Calculated properties

compound, system, method, "lowest unoccupied level of the slab (after the step, with any gaseous product gone, relative to vacuum) [eV]"
"hydroxylated α-cristobalite SiO₂(101) (single silanols, 4.9 OH/nm²)", "reaction O-SiHCl2* + N2O → O-SiCl2(OH)* + N2 (oxidant's insertion; following O-H* + SiHCl3 → O-SiHCl2* + HCl; the grafted Si is bonded to one O of the surface), 1.63 nm² supercell", HSE06-D3(BJ)//r²SCAN+rVV10, -1.16